First-principles data

formula, space group, system, method, vacuum work function [eV]
(10-10) CaMgIn surface, P-62m, t_film = 13.8 Å, DFT (PBEsol), 3.2